First-principles data

| Crystal | Space group | Functional | Remark | ΔE_mix vs. Pm HfWO5 and Pm HfMoO5 [meV per atom] |
|---|---|---|---|---|
| Hf2MoWO10 (hafnium molybdenum tungsten oxide) | Cm, #8 | SCAN | doubtful: it includes the strain energy of another functional's geometry | 0.662 |